Simulation summary

When CuGaSi₂As₄ (211) (I4̄2m) is calculated with DFT (r2SCAN), the surface energy σ is 0.78 J m⁻². We ran r²SCAN+rVV10 on Ba₃SnSi₃Se (130) (Cc) and found that its surface energy σ is 0.68 J m⁻². We ran DFT (r2SCAN) on cubic Laves phase LaAl₂ (100) and found that its surface energy σ is 1.24 J m⁻². When Zr₃AlGe₂Si₃ (103) (Cmcm) is calculated with DFT (r2SCAN), the surface energy σ is 1.65 J m⁻². When Mg₃B₂N₄ (211) (I2₁3) is calculated with DFT (r2SCAN), the surface energy σ is 1.33 J m⁻². We ran DFT (r2SCAN) on the (20-1) surface of CsKSr2Mg8Al6Si2N16 (P2/m) and found that its surface energy σ is 1.30 J m⁻². When the (102) surface of Nb3Ir3Pt2 (P42/n) is calculated with DFT (r2SCAN), the surface energy σ is 2.39 J m⁻². When SmPt₃Ge (211) (P4/nmm) is calculated with DFT (r2SCAN), the surface energy σ is 1.37 J m⁻². We ran DFT (r2SCAN) on the (110) surface of TlCd₂O₂(BO₃) (P2/m) (remark: may be polar) and found that its surface energy σ is 0.98 J m⁻². We ran DFT (r2SCAN) on VAl₁₄ (001) (P4₂/mnm) and found that its surface energy σ is 1.05 J m⁻². When Ta₂InC (0001) (P6₃/mmc) is calculated with DFT (r2SCAN), the surface energy σ is 1.03 J m⁻². When FeCoBe₂ (111) (I4/mmm) is calculated with DFT (r2SCAN), the surface energy σ is 2.55 J m⁻². We ran DFT (r2SCAN) on Ca₂MgSc₂HfO₈ (101̄) (P2₁/c) and found that its surface energy σ is 1.53 J m⁻². We ran r²SCAN+rVV10 on As₂Te₃ (010) (P2₁/c) and found that its surface energy σ is 0.20 J m⁻². When the (20-21) surface of CaSe (P63/mmc) is calculated with DFT (r2SCAN) (remark: may be polar), the surface energy σ is 0.71 J m⁻². We ran DFT (r2SCAN) on the (0001) surface of SrAl2C2 (P63/mmc) and found that its surface energy σ is 1.32 J m⁻². When ScPt₅Si (112) (P4/mmm) is calculated with DFT (PBEsol), the surface energy σ is 2.02 J m⁻². When the (001) surface of Pd3S (Cmcm) is calculated with DFT (r2SCAN), the surface energy σ is 1.06 J m⁻². We ran DFT (r2SCAN) on the (221) surface of HfOSe (P213) and found that its surface energy σ is 0.81 J m⁻². When Cu₃Mn₂Ta₂O₁₂ (210) (Pn3̄) is calculated with r²SCAN+U (remark: perhaps lowered by a distortion), the surface energy σ is 1.56 J m⁻². We ran DFT (r2SCAN) on the (111) surface of mariinskite (BeCr₂O₄) (remark: may be polar) and found that its surface energy σ is 2.06 J m⁻². When Ti₂TcAl (110) (Cmcm) is calculated with DFT (r2SCAN), the surface energy σ is 2.25 J m⁻². We ran DFT (r2SCAN) on Co₂NbAl (114) (I4/mmm) and found that its surface energy σ is 2.49 J m⁻². When the (100) surface of Fe3Ni (Cmmm) is calculated with DFT (r2SCAN), the surface energy σ is 2.44 J m⁻². When the (31-4) surface of Al2TiO5 (C2/c) is calculated with DFT (r2SCAN), the surface energy σ is 1.27 J m⁻². When Ta₃Re₄Al (105) (I4/mmm) is calculated with DFT (r2SCAN), the surface energy σ is 3.48 J m⁻². When Cr₂(TeO₃)₃ (0001) (P3̄c1) is calculated with DFT (r2SCAN), the surface energy σ is 0.03 J m⁻². When CaYSi₂Te₆ (0001) (R3) is calculated with r²SCAN+rVV10, the surface energy σ is 0.16 J m⁻². We ran DFT (r2SCAN) on LaTa₈C₈ (010) (Cmmm) and found that its surface energy σ is 0.76 J m⁻². We ran RPBE on Dy₂Ir₃Ga₉ (010) (Cmcm) and found that its surface energy σ is 1.06 J m⁻². When ScIn₂F₇ (010) (Cm) is calculated with DFT (r2SCAN), the surface energy σ is 0.72 J m⁻². We ran DFT (r2SCAN) on LiAuGa₂O₄ (011̄3) (P3̄m1) and found that its surface energy σ is 1.04 J m⁻².